{"formula": "Ag2Mn3V3O12 (001) surface", "sg": "#15", "case": "Ag-terminated, with O beneath and, on the other side, O-terminated, with O and MnVO beneath", "xc": "r²SCAN", "surface energy averaged over both terminations [J/m²]": 0.83, "mean direction-averaged surface stress (tensile positive) [N/m]": 1.3}